Computed values

Ge(100)-p(2×2) (clean, buckled dimers), surface Ge atom (bonded to 3 Ge, and to In of the adsorbate; 0.3 Å below the adsorbate-free surface's top heavy atom) beside reacted InMe3 (split into C2H6In (on Ge) and CH3 (on Ge)), θ = 0.78 nm⁻² by PBEsol ΔSCF on r²SCAN+rVV10 geometries (remark: its lab check passed, but had no case like this; a 3p hole stands in for the 3d one; other products may be lower) -> Ge 3d5/2 XPS binding energy referred to the vacuum level of the surface before adsorption and calibrated to a single measured peak 33.68 eV, ΔBE(Ge 3d5/2) vs. the substrate peak -0.14 eV
Si0.5Ge0.5(100)-(2×1):H with one H per dimer atom, Ge atom (in Cl3Ge; bonded to 3 Cl, and to Ge of the surface) of reacted GeCl4 (split into Cl3Ge (on Ge) and Cl (on Si)), θ = 0.82 nm⁻² by r²SCAN ΔSCF on r²SCAN+rVV10 geometries (remark: its lab check passed, but had no case like this; one random arrangement of the alloy; a 3p hole stands in for the 3d one; other products may be lower) -> Ge 3d5/2 XPS binding energy referred to the vacuum level of the surface before adsorption and calibrated to a single measured peak 35.88 eV, ΔBE(Ge 3d5/2) vs. the substrate peak 2.25 eV, ΔBE_initial(Ge 3d5/2) vs. substrate peak 1.51 eV, Ge 3d5/2 final-state shift vs. the substrate line 0.74 eV